1. bilayer of a-SiO2 on top of a-InGaZnO4, O atom (bonded to 1 N at 1.17 Å; bonded to the added N; 1.1 Å into the amorphous InGaZnO4 from the interface) at an O vacancy with added N (charge +5; 0.5 Å into the amorphous InGaZnO4 from the interface) in a stack: HSE (remark: one small model of the interface; includes a wider rearrangement of the stack; an unsure alignment; atoms move off their sites; the passivant doesn't stay bonded at the defect) q_IAO(O) in the ground state -0.21 e